{"compound": "intermetallic HfPd₂Zn₂", "space_group": "I4/mmm, #139", "method": "DFT (PBEsol)", "formation enthalpy [eV atom⁻¹]": -0.56}